First-principles data

Within hybrid DFT (HSE06), Na2Nb4Mo2O17 (P321) is found to have a calculated minimum vertical gap between the valence and conduction bands of 3.61 eV, a calculated electronic band gap Eg with SOC included of 3.57 eV, a crystal density of 4.03 g/cc and an energy above the convex hull of competing phases of 13 meV atom⁻¹.
Ra(NO3)2 (radium nitrate) (Pa-3) was studied in hybrid DFT (HSE06), where its calculated minimum vertical gap between the valence and conduction bands equals 5.66 eV.
Within hybrid DFT (HSE06), Ba8O7(O2) (P4/mbm) is found to have a calculated minimum vertical gap between the valence and conduction bands of 3.44 eV.
Within hybrid DFT (HSE06), Ho2CrO6 (C2/c) (remark: 4f levels left out) is found to have a calculated minimum vertical gap between the valence and conduction bands of 3.05 eV.